First-principles data

TiSi2 (Fddd), dissolved Rh, rich limits set by the pure elements or spontaneous vacancies, ignoring other compounds by PBEsol on r²SCAN geometries (remark: not checked against measurements) -> equilibrium activation energy for diffusion by the interstitial mechanism, relative to its most stable site (Ti-rich limit) 2.65 eV, equilibrium activation energy for diffusion by the interstitial mechanism, relative to its most stable site (Si-rich limit) 4.21 eV
NiSi (Pnma, orthorhombic), Mn impurity, rich limits set by the pure elements or spontaneous vacancies, ignoring other compounds by optB86b-vdW on r²SCAN geometries (remark: not checked against measurements) -> equilibrium activation energy for diffusion by the interstitial mechanism, relative to its most stable site (Ni-rich limit) 3.20 eV, equilibrium activation energy for diffusion by the interstitial mechanism, relative to its most stable site (Si-rich limit) 4.14 eV